Calculated properties

formula & case & theory & remark & total electron-impact ionization cross section at 70 eV [Å²] & total electron-impact ionization cross section at 100 eV [Å²] & total electron-impact ionization cross section at 200 eV [Å²] & total electron-impact ionization cross section at 500 eV [Å²] & total electron-impact ionization cross section at 1000 eV [Å²] \\
\hline
gaseous SiH2(CO) & name: carbonyldihydridosilicon & binary-encounter-Bethe (BEB) theory on G0W0 levels//ωB97X-D3(BJ) & not checked against measurements & 7.46 & 7.11 & 5.52 & 3.20 & 1.93 \\
gaseous SnBrI2 & name: bromodiiodotin & binary-encounter-Bethe (BEB) theory on G0W0 levels//ωB97X-D3(BJ) & not checked against measurements & 19.2 & 17.4 & 12.5 & 6.77 & 3.97 \\
gaseous Mn(OH)(CO)3 & name: tricarbonyl(hydroxo)manganese & binary-encounter-Bethe (BEB) theory on G0W0 levels//ωB97X-D3(BJ) & not checked against measurements & 14.5 & 15.0 & 13.1 & 8.39 & 5.27 \\
gaseous C2F3Br & name: bromotrifluoroethylene & binary-encounter-Bethe (BEB) theory on G0W0 levels//ωB97X-D3(BJ) & not checked against measurements & 10.1 & 10.3 & 8.86 & 5.57 & 3.47 \\